bare Mo(110), reaction MoF6 → MoF6* (between the inhibitors) at a full inhibitor layer of 3-hexyne (bound by hexyne → C6H9* + ½ H2; 3.3 per nm²), 1.54 nm² cell
functional: optB88-vdW//r2SCAN+rVV10
remark: not checked against measurements
ΔE$_{rxn}$ (separated reactants → adsorbed products): -1.26 eV

wz-CoO(0001) with 5.7 bridging OH nm⁻², as a model of the native oxide on cobalt, reaction O-[C6H11]* + Hf(NMe2)4 → O-Hf(NMe2)3* + [C6H11]NMe2* (Hf(NMe2)4 = tetrakis(dimethylamido)hafnium) at a full inhibitor layer of 3-hexyne (bound by hexyne + H* → C6H11*; 2.8 per nm²), less one molecule per cell,, lateral cell area: 1.40 nm²
functional: optB88-vdW//r2SCAN+rVV10
remark: not checked against measurements; this method nearly closes the oxide's gap
ΔE$_{rxn}$ (separated reactants → adsorbed products): -0.89 eV

Ru(0001) with 1 ML of H in fcc hollow sites, reaction Hf(NMe2)4 → HfC8H24N4(H)* (in which its N bonds to the surface's H, with what it took from the surface in brackets; Hf(NMe2)4 = tetrakis(dimethylamido)hafnium), lateral cell area: 1.01 nm²
functional: rev-vdW-DF2//r2SCAN+rVV10
remark: not checked against measurements
reaction energy to the adsorbed products relative to the separated reactants (annealed surface): -1.31 eV

a-Al$_2$O$_3$ (F coverage: 7.2 nm⁻²), reaction Ru(PhEt)(Et-chd) → Ru(PhEt)* + Et-chd (Ru(PhEt)(Et-chd) = (1-ethyl-1,4-cyclohexadiene)(ethylbenzene)ruthenium), lateral cell area: 1.11 nm²
functional: rev-vdW-DF2//r2SCAN+rVV10
remark: not checked against measurements; one patch of a glass that a learned potential made; the slab has a lower form
ΔE$_{rxn}$ (separated reactants → adsorbed products): 0.64 eV
reaction energy from the separated reactants to the separated products: 1.10 eV
energy required to desorb the gaseous product: 0.46 eV

Si-H/NH-terminated β-Si$_3$N$_4$(0001) (6.0 and 6.0 nm⁻², respectively), reaction Si-H* + Ru(tmm)(CO)3 → Si-Ru(CO)3(tmm·H)* (Ru(tmm)(CO)3 = tricarbonyl(trimethylenemethane)ruthenium), lateral cell area: 1.50 nm²
functional: rev-vdW-DF2//r2SCAN+rVV10
remark: not checked against measurements
ΔE$_{rxn}$ (separated reactants → adsorbed products): 0.34 eV

bare noncrystalline HfO$_2$, reaction Mo(CO)6 → MoC6O6* (in which its C bonds to the surface's O), lateral cell area: 1.19 nm²
functional: r2SCAN+rVV10
remark: not checked against measurements; one patch of a glass that a learned potential made
ΔE$_{rxn}$ (separated reactants → adsorbed products): -1.35 eV

NH$_2$/H-terminated Si(100)-(2×1) (one of each per dimer, all NH$_2$ on the same side of the dimer row), reaction [C4H9S]* + Hf(NMe2)4 → NMe2* + [C4H9S]Hf(NMe2)3 (Hf(NMe2)4 = tetrakis(dimethylamido)hafnium) at a full inhibitor layer of butanethiol (bound by BuSH + NH2* → C4H9S* + NH3; 3.4 per nm²), less one molecule per cell,, lateral cell area: 1.18 nm²
functional: rev-vdW-DF2//r2SCAN+rVV10
remark: not checked against measurements
ΔE$_{rxn}$ (separated reactants → adsorbed products): -0.72 eV

TiN (100), bare, reaction InMe3 → InMe2* + Me* (InMe3 = trimethylindium) at a full inhibitor layer of aniline (bound by aniline → C6H6N* + ½ H2; 4.5 per nm²), lateral cell area: 1.78 nm²
functional: rev-vdW-DF2//r2SCAN+rVV10
remark: not checked against measurements
ΔE$_{rxn}$ (separated reactants → adsorbed products): 1.95 eV